amorphous SiO2 with 4.1 OH per nm², tris(dimethylamino)silane adsorbed on a full inhibitor layer of (dimethylamino)trimethylsilane (bound by SiMe3(NMe2) + H* → SiC3H9* + C2H7N; 2.8 per nm²), less one molecule per cell,, 1.45 nm² cell; rev-vdW-DF2//r²SCAN+rVV10 (remark: not checked against measurements; one patch of a glass that a learned potential made; the slab has a lower form); molecular adsorption energy (negative if bound): -0.63 eV
bare (110) face of molybdenum, MoOCl4 adsorbed on a full inhibitor layer of 3-hexyne (bound by hexyne → C6H9* + ½ H2; 3.3 per nm²), less one molecule per cell,, 1.54 nm² surface unit cell; optB88-vdW//r²SCAN+rVV10 (remark: not checked against measurements); molecular adsorption energy (negative if bound): -4.32 eV
β-Si3N4(0001) with 6.0 OH and 6.0 NH per nm², tetrakis(dimethylamido)hafnium adsorbed, 1.50 nm² cell; HSE06-D3(BJ)//r²SCAN+rVV10 (remark: not checked against measurements; the slab has a lower form); molecular adsorption energy (negative if bound): -1.03 eV
bare (111) face of platinum, MoO2Cl2 adsorbed on a full inhibitor layer of 3-hexyne (bound by hexyne → C6H9* + ½ H2; 3.0 per nm²), 1.67 nm² surface unit cell; rev-vdW-DF2//r²SCAN+rVV10 (remark: not checked against measurements); molecular adsorption energy (negative if bound): -0.64 eV
bare amorphous HfO2 surface, HfCl4 adsorbed, 1.19 nm² surface unit cell; rev-vdW-DF2//r²SCAN+rVV10 (remark: this method missed its lab check on desorption; one patch of a glass that a learned potential made; the adsorbed molecule has a nearly broken bond); molecular adsorption energy (negative if bound): -3.18 eV
bare (110) face of tungsten, HfCl4 adsorbed on a full inhibitor layer of dichlorodimethylsilane (bound by SiMe2Cl2 → SiC2H6* + 2 Cl*; 2.0 per nm²), less one molecule per cell,, 1.48 nm² surface unit cell; optB88-vdW//r²SCAN+rVV10 (remark: not checked against measurements; the inhibitors move aside, over an unknown barrier); molecular adsorption energy (negative if bound): -2.69 eV
amorphous TiO2 with 4.1 OH per nm², H2 adsorbed on a full inhibitor layer of (dimethylamino)trimethylsilane (bound by SiMe3(NMe2) + H* → SiC3H9* + C2H7N; 3.4 per nm²), 1.46 nm² cell; r²SCAN+rVV10 (remark: this method missed its lab check on layers' densities and losses; one patch of a glass that a learned potential made); molecular adsorption energy (negative if bound): -0.10 eV
amorphous Al2O3 with 7.2 OH/nm², Mo(CO)6 adsorbed on a full inhibitor layer of butylamine (bound by BuNH2 + OH* → C4H10N* + H2O; 3.6 per nm²), 1.11 nm² surface unit cell; rev-vdW-DF2//r²SCAN+rVV10 (remark: not checked against measurements; one patch of a glass that a learned potential made; the slab has a lower form); molecular adsorption energy (negative if bound): -0.30 eV
wurtzite CoO(0001) with 5.7 bridging OH per nm² (a model of cobalt's native oxide), bis(ethylcyclopentadienyl)ruthenium adsorbed on a full inhibitor layer of acetylacetone (enol) (bound by Hacac + OH* → C5H7O2* + H2O; 2.8 per nm²), 1.40 nm² cell; optB88-vdW//r²SCAN+rVV10 (remark: not checked against measurements; this method nearly closes the oxide's gap); molecular adsorption energy (negative if bound): -1.01 eV
Ru(0001)-(1×1)-H with H in fcc sites, butanethiol adsorbed, 1.01 nm² surface unit cell; optB88-vdW//r²SCAN+rVV10 (remark: not checked against measurements); molecular adsorption energy (negative if bound): -0.69 eV
bare TiN(100), (3-aminopropyl)triethoxysilane adsorbed, 1.16 nm² cell; rev-vdW-DF2//r²SCAN+rVV10 (remark: not checked against measurements; crowded by its periodic images); molecular adsorption energy (negative if bound): -2.52 eV
bare Cu(111), thiophene adsorbed, 0.88 nm² cell; optB88-vdW//r²SCAN+rVV10 (remark: not checked against measurements); molecular adsorption energy (negative if bound): -0.64 eV
hydroxylated ZrO2(-111) in the monoclinic phase, with 4.5 bridging OH/nm², bis(ethylcyclopentadienyl)ruthenium adsorbed on a full inhibitor layer of trimethoxy(propyl)silane (bound by Si(nPr)(OMe)3 + H* → SiC5H13O2* + CH4O; 2.3 per nm²), less one molecule per cell,, 1.33 nm² surface unit cell; HSE06-D3(BJ)//r²SCAN+rVV10 (remark: not checked against measurements); molecular adsorption energy (negative if bound): -1.37 eV
AlN(0001), with NH2 on three in four of the top Al atoms and NH3 on the rest, carrying the product of Mo(CO)6 → Mo(CO)5* + CO, H2 adsorbed, 1.00 nm² surface unit cell; optB88-vdW//r²SCAN+rVV10 (remark: not checked against measurements; the polar slab has an unscreened field); molecular adsorption energy (negative if bound): -0.12 eV
amorphous Ta2O5 with 4.7 OH per nm², H2O adsorbed on a full inhibitor layer of butanethiol (bound by BuSH + OH* → C4H9S* + H2O; 3.1 per nm²), 1.27 nm² cell; r²SCAN+rVV10 (remark: this method missed its lab check on layers' densities and losses; one patch of a glass that a learned potential made; the slab has a lower form); molecular adsorption energy (negative if bound): -0.92 eV